Within PBEsol+DMFT, a neutral vacancy on the silicon sublattice (VSi) in Fe6BSi2 (space group P31m) (27-atom cell) is found to have a max. long-lived d moment (PM state) of 1.871 μ_B and a max. instantaneous d moment of 2.381 μ_B.